DFT results

Crystal & Space group & Theory & Calculated onset–gap separation (E_onset − E_gap) [eV] & Energy at which direct absorption first reaches 10 per micrometre [eV] & α_dir(589 nm) [per μm] & Theoretical maximum power conversion efficiency of a 0.5 μm thick solar cell from direct absorption [%] \\
\hline
Pb4I3Br5 & P3m1 & r²SCAN shifted to the HSE06 gap + SOC & 0.23 & 3.06 & 0.00 & 11.2 \\